Computed values

HSE06 run on carbon [Fd-3m], (110) face, outermost layer C, subsurface C, from the bulk band edges finished: CBM depth below vacuum = 1.55 eV [measured: electron affinity 1.4 eV (diamond, single crystal, (110) face, oxygen-terminated surface, UPS)]
r²SCAN+rVV10 run on CdZnSe2 [Pmn21], (100) surface, ending in CdZnSe2 over CdZnSe2, from the bulk band edges finished: CBM depth below vacuum = 4.49 eV